Experimentally, Bi2SeTe2 (R-3m) has a band gap of 0.29 eV (maximum of Bi2Te3-Bi2Se3 alloy series, near this composition). According to HSEsol, monoclinic Bi2SeTe2 [C2/m, no. 12] has a calculated band gap of 0.64 eV. According to HSE03, a (110) film of LaSb (about 15 Å thick, with yttrium in place of the outermost lanthanum) has a calculated band gap of 0.00 eV.